Simulation summary

- SrPbNb<sub>4</sub>O<sub>12</sub> (space group P2/m, #10): DFT-r2SCAN average distance from the Pb site to its 10 nearest neighbors 2.788 Å
- Pb<sub>2</sub>Ag<sub>2</sub>Bi<sub>2</sub>Se<sub>3</sub>S<sub>3</sub> (space group Pm, #6): DFT-r2SCAN average distance from the Pb site to its 10 nearest neighbors 3.302 Å